Crystal; Space group; System; Functional; Remark; Result
3C-carborundum; F-43m; Mn_Si defect, in its lowest form at each charge; HSE06; not checked against measurements; "relaxation volume in charge state 0 3.0 Å³; minimum dE_f/dε over defect orientations for biaxial tensile strain in the (001) plane, charge state 0 -100 meV/%; upper bound over defect orientations of the formation energy change per unit tensile biaxial strain in the (001) plane, defect charge 0 26 meV/%; dE_f/dε for uniaxial stress ∥ [110] (ε > 0 in tension, q = 0, min. over orientations) -53 meV/%; maximum ∂E_form/∂ε over orientations, uniaxial tension along [110] with lateral relaxation, charge state 0 14 meV/%"
pentatitanium trisilicide; P6_3/mcm; 0.2 at.% excess Si; PBEsol + dilute-defect thermodynamics; the same calculation in r2SCAN missed its lab check on diffusion in compounds; "effective diffusion activation energy, Si vacancy mechanism, c direction, 300 °C, including vacancy formation and migration 5.80 eV; effective diffusion activation energy, Ti vacancy mechanism, c direction, 300 °C, including vacancy formation and migration 3.56 eV; apparent c-axis diffusion activation energy at 300 °C, Ti antisite–vacancy complex mechanism, formation plus migration 9.32 eV; effective diffusion activation energy parallel to c at 300 °C, divacancy mechanism, including formation and migration terms 6.07 eV; Q_eff (Si interstitial, ∥ c, 300 °C), formation plus migration 2.50 eV; Q_eff (Ti interstitial, ∥ c, 300 °C), formation plus migration 3.92 eV"